Calculated properties

[optB88-vdW on rev-vdW-DF2 geometries] clean TiC(100), ordered monolayer of the amine C8H19N (R-NH2 → RNH2*, R = octyl), 4.29 × 10¹⁴ molecules/cm², 2 per cell (remark: not checked against measurements): reaction energy per molecule relative to the uncoated surface and gas-phase molecules (negative = favorable) = -1.73 eV
[BEEF-vdW on rev-vdW-DF2 geometries] bare Pt(111), ordered monolayer of the alcohol C10H5F17O (R-OH → RO* + ½ H2, R = 1H,1H,2H,2H-perfluorodecyl), 3 molecules per nm², 1 per cell (remark: not checked against measurements): reaction energy per molecule relative to the uncoated surface and gas-phase molecules (negative = favorable) = -0.02 eV, work function of the bare surface = 5.92 eV
[r2SCAN+rVV10 on rev-vdW-DF2 geometries] bare tetragonal SrTiO3(001), TiO2-ended, ordered monolayer of the thiol C4H10S (R-SH → RS* + H*, R = butyl, H* on a surface anion), 4.95 × 10¹⁴ molecules/cm², 3 per cell (remark: not checked against measurements; protons moved, so the layer isn't quite the equation's product): reaction energy per molecule relative to the uncoated surface and gas-phase molecules (negative = favorable) = -1.45 eV
[optB88-vdW on rev-vdW-DF2 geometries] clean silver (111) surface, ordered monolayer of the amine C10H6F17N (R-NH2 → RNH2*, R = 1H,1H,2H,2H-perfluorodecyl), 2.78 × 10¹⁴ molecules/cm², 1 per cell (remark: not checked against measurements): reaction energy per molecule relative to the uncoated surface and gas-phase molecules (negative = favorable) = -1.77 eV